- Na2GeSSe2 [Cmc2_1]: r2SCAN+rVV10 (remark: doubtful: it includes the strain energy of another functional's geometry) formation energy per atom -0.91 eV/atom
- Zr3AlN [Cmcm], +2% axial strain in the [010] direction: HSE06 hybrid DFT cell volume per atom 17.5 Å^3/atom
- Cu3AsSe4 [P-43m], -3% axial strain in the [001] direction: MVS D(E) averaged from about 0.2 eV below to about 0.2 eV above E_F 0.302 states/eV per atom
- CoCuAs [F-43m]: HSE06 hybrid DFT calculated electronic band gap 0.00 eV